Task: estimate the HSE06 hybrid DFT result for substitutional aluminum next to a carbon interstitial in cubic diamond (C) (charge 0, spin 1/2, about C1 symmetry, nucleus: C with 4 C at 1.52 to 1.56 Å, 2.26 Å from the atom with the most spin).
Answer: ¹³C hyperfine A-tensor eigenvalue closest to zero 35.8 MHz, ¹³C hyperfine principal value A_2 (intermediate in magnitude) 36.6 MHz, A(¹³C) principal value (largest in magnitude) 48.0 MHz and core polarisation term of the ¹³C isotropic HFCC -2.96 MHz